Simulation summary

Formula & Space group & System & Theory & Remark & Density of states within about 0.4 eV of the Fermi level [states/eV per atom] \\
\hline
HfTiIr2Si4 & Pm & Zn_Si center (site 4 of 4), +2% biaxial strain in the (001) plane (indexed on the ordered cell), 6.25% Zn doping & DFT-PBEsol & - & 0.521 \\
MoGe2 & Pnma & - & rSCAN & - & 0.121 \\
δ′-NbN & P6_3/mmc & - & WC & - & 0.220 \\
HfMoN2 & P-6m2 & C_N center, sublattice concentration 1/18 & DFT-PBEsol & - & 0.260 \\
Zr2CS MAX phase & P63/mmc & Si substituting for C, 1 in 8 & DFT-PBEsol & - & 0.219 \\
WRu3O8 & R-3 & - & TPSS & - & 0.605 \\
SbAs7 & Pm & Sb_As (q = 0) center (site 5 of 7), 64-atom supercell & r²SCAN+D3(BJ) & doubtful & 0.113 \\
Ac & Fm-3m & - & LDA (VWN) & - & 1.683 \\